DFT results

An In atom (bonded to 6 O at 2.06 to 2.50 Å) in amorphous In-Ga-Zn oxide (In:Ga:Zn = 1:2:1) (defect-free, quenched sample 4) was studied in r²SCAN with semicore states (remark: such values missed their lab check, which had only other elements; a learned potential made the glass), where its ¹¹⁵In NMR quadrupolar coupling parameter C_Q equals 246 MHz.

Within r²SCAN+rVV10, a vacuum-separated HfO2 (011) slab containing 8 cation planes and constructed from the non-centrosymmetric orthorhombic structure (space group Pca2_1) (c as the polar axis, uptake of 3 HF per surface in a 37 Å² cell) (remark: not checked against measurements) is found to have a relative energy of the parent bulk polymorph, referenced to bulk monoclinic P21/c of 44.8 meV per cation.

gaseous ZnEt2(NCMe) (name: (acetonitrile)diethylzinc) was studied in B2GP-PLYP-D3(BJ)//ωB97X-D3(BJ) (remark: not checked against measurements), where its vertical ionization potential equals 7.77 eV and its adiabatic IP equals 6.96 eV.

Within r²SCAN+rVV10//rev-vdW-DF2, the reaction AlCpI* → AlI* + (Cp)* on Al-terminated γ-TiAl(110) (remark: this method puts whole depositions too far uphill; the slab's lower magnetic state isn't used) is found to have a reaction energy relative to isolated adsorbed species, without coadsorbate interactions of 0.23 eV.

Within HSE06 on r²SCAN geometries, an In atom (neighbours O at 2.11, 2.11, 2.14, 2.17 and 2.20 Å; nearest metal Ga at 3.07 Å; 4.45 Å from the defect) at an O vacancy (charge +1; the missing O was bonded to 1 In, 1 Ga and 1 Zn; nearest metals Zn at 1.9 Å, Ga at 2.0 Å, In at 2.6 Å, Ga at 2.6 Å and In at 2.9 Å) in InGaZnO4 in the amorphous phase (remark: not checked against measurements; a learned potential made the glass; it may ionize in a larger cell; this method's Ga and In couplings were 30 to 70% too small in two measured radicals; the isotropic part lacks core polarization; this form is never the stable one in HSE06) is found to have an a_iso(¹¹⁵In) of 98.0 MHz, a principal ¹¹⁵In hyperfine coupling constant of least magnitude of 95.0 MHz, a principal value of A(¹¹⁵In) with the second-largest magnitude of 96.0 MHz and a largest-magnitude principal value of the ¹¹⁵In hyperfine tensor of 103 MHz.

a slab model of the orthorhombic Pbcn Hf0.5Zr0.5O2 (010) surface (free-standing, 6 cation layers) (clean slab, Hf and Zr on alternating planes, indexed to a 4.9 × 5.7 × 5.2 Å bulk cell) was studied in one-shot HSE06 on r²SCAN+rVV10 orbitals and geometries (remark: not checked against measurements), where its surface energy per unit area (mean of both faces) equals 1.33 J m⁻², its energy with respect to the bulk monoclinic (P21/c) phase equals 438.3 meV per cation and its relative energy of the parent bulk polymorph, referenced to bulk monoclinic P21/c equals 82.2 meV per cation.

Within r²SCAN+rVV10, an O atom (bonded to C) of intact adsorbed CoCp(CO)2 on amorphous Al2O3 surface with F at an areal density of 7.2 atoms/nm² (θ = 0.90 nm⁻²) (remark: one small patch, and a learned potential made the glass; the surface is metastable, as it has a lower form; a bond of the surface opens) is found to have an O–C bond length of 1.15 Å and a height along the surface normal, measured from the adsorbate-free slab's topmost heavy atom of 0.8 Å.

Within PBEsol on HSE06 geometries, a Co atom occupying a Ga lattice site (Co_Ga) in hexagonal GaN (charge 0, spin 2, about Cs symmetry, nucleus: Ga with 4 N at 1.94 to 1.96 Å, 3.18 Å from the atom with the most spin, mean of 2 alike) (remark: not a gapped ground state in this method) is found to have a ⁶⁹Ga quadrupolar coupling constant CQ of 3.13 MHz and an integrated spin magnetization in the atom's Voronoi volume of 0.011 electrons.

Within RPBE ΔSCF on r²SCAN+rVV10 geometries, a C atom (in C6H18N3Ti; bonded to 3 H and N; one of 6 alike) of the adsorbed product of the step Ti(NMe2)4 → Ti(NMe2)3* + NMe2* on Ru(0001)-(2×2) with 0.25 ML of O in hcp sites (θ = 0.99 nm⁻²) (remark: not checked against measurements; the product may have lower forms; the hole is probably overscreened in this small cell; a charge-transfer final state, so the main line may lie higher) is found to have a Fermi-referenced C 1s BE plus the adsorbate-free surface's work function, minus the 1s BE of carbon bonded to 3 H and N in gas-phase TDMAT of 0.23 eV.

delta-Ni2Si (after r2SCAN structural relaxation, unit cell with b < a < c) was studied in r²SCAN, where its G/A (ballistic) across (111) equals 0.664 ×10¹⁵ S/m².

Within ωB97M-V/SMD//B3LYP-D4, the aqueous cleavage of the Si-Si bond of Si(SiH3)(PH2)(OH)-SiH3 (a cluster model of silicon with phosphorus) by water (3 further explicit waters, in pure water, associative path) (remark: this method missed its lab check; in ωB97M-V/SMD it lies below a neighboring minimum, so is no barrier from that side) is found to have a relative Gibbs free energy of TS1 (Si-O bond forming and 2 H transfers, 25 °C, separated reactants set to zero) of 94.5 kJ/mol.

Within RPBE//r²SCAN+rVV10, the reaction Mg(OH)* + Cl* → Mg vacancy + MgCl(OH)(g) at a top Mg atom (originally bonded to 5 Cl) on (10-14)-oriented MgCl2 surface (periodic surface cell, 1.56 nm² in area) (remark: not checked against measurements) is found to have an etch product desorption energy of 2.85 eV.

A C atom (in C7H6O; bonded to 3 C) of reacted benzaldehyde (turned into C8H9O (with CH3 from the slab, on Si)) on (101) face of alpha-cristobalite SiO2 with 2.4 O-bound trimethylsilyl groups and 2.4 OH groups per square nanometre (θ = 0.61 nm⁻²) was studied in HSE06 ΔSCF on r²SCAN+rVV10 geometries (remark: not checked against measurements; one of several forms of this termination; other products may be lower), where its core-level C 1s binding-energy shift (relative to C bonded to 3 C in gaseous benzaldehyde) equals -1.54 eV.

a single W adatom on β-Si3N4(0001) with 6.0 Si-H and 6.0 NH per nm² (reacted surface configurations included) was studied in r²SCAN+rVV10 (remark: this method missed its lab check; it reacts with the surface, and a lower structure may well be missing), where its binding energy relative to the free atom (positive = bound) equals 1.99 eV.

Ru in an interstitial position (Ru_i) in zincblende ZnSe [F-43m] was studied in HSE06, where its nearest-neighbour Ru–Zn distance, charge state +2 equals 2.69 Å, its nearest-neighbour Ru–Zn distance, charge state +1 equals 2.62 Å and its nearest-neighbour Ru–Zn distance, charge state 0 equals 2.56 Å.

Within harmonic transition-state theory on rev-vdW-DF2, the elementary step NH2* + * → NH* + H* on Rh(111) (remark: this method missed its lab check on barriers) is found to have a log10(k1/s⁻¹), forward step, T = 200 °C of 5.2, a log10(k1/s⁻¹), forward step, T = 300 °C of 6.6, a log10(k1/s⁻¹), forward step, T = 400 °C of 7.6 and a base-10 logarithm of the per-site reverse rate constant in s⁻¹ at 300 °C and unit coverages of 3.1.